Computed values

Ga3PAs2 in #156 was studied in LDA, where its calculated band gap equals 0.59 eV.